DFT results

Hg1 S1 Te2 Zn2 (Imm2), with the lattice vectors of Cd<sub>2</sub>HgSTe<sub>2</sub> by evGW0@r2SCAN => computed band gap 0.82 eV
HgP2 (Pna21) by HSE06 => computed band gap 1.94 eV
Sr-Al compound SrAl (P6<sub>3</sub>/mmc) by r2SCAN => computed band gap 0.00 eV
Ta4Cr3 (P6/mmm), +3.6% uniaxial strain along [0001] by HSE06 => computed band gap 0.00 eV